DFT results

Within PET-OMAD-S (machine-learned potential), MoV2Nb (space group F-43m) is found to have a shear modulus (Hill average) of 30.20 GPa, a Young's modulus (Hill average) of 85.78 GPa, an elastic constant C11 of 256.6 GPa, an elastic constant C12 of 140.8 GPa, an elastic constant C44 of 18.92 GPa and a Poisson's ratio (Hill average) of 0.420.
Within rSCAN, HgCuAuSiS4 (space group I-4) is found to have a calculated smallest direct gap of 0.400 eV.
FrTl2Cl3 (space group I4/mmm) was studied in DFT-r2SCAN, where its volume equals 37.8 Å³/atom.
Mg2SrAsSb (space group P3m1) (lattice parameters set to CaMg2AsSb values) was studied in DFT-r2SCAN, where its mean distance to the nearest neighbour equals 2.785 Å and its mean distance from the Sr site to its 6 nearest neighbours equals 3.213 Å.
Within HISS, Zn3CdSTe3 (space group Amm2) is found to have a volume of 27.5 Å³/atom.
Within LC-ωPBE, Ba2GeTe2F2 (space group P-4m2) is found to have a volume of 29.1 Å³/atom.
CrZr7 (space group Cmmm) (lattice parameters set to Ta7Cr values) was studied in MS1, where its density of states within about 0.2 eV of the Fermi level equals 1.156 states/eV per atom.
Within DFT-HSE06, Zn4S3Te (space group R3m) (uniaxial ε_[0001] = -4.5%, ε⊥ = 0) is found to have a mean distance to the nearest neighbour of 2.336 Å, a shortest distance from S to its first shell of neighbours of 2.282 Å and a longest distance from S to its first shell of neighbours of 2.372 Å.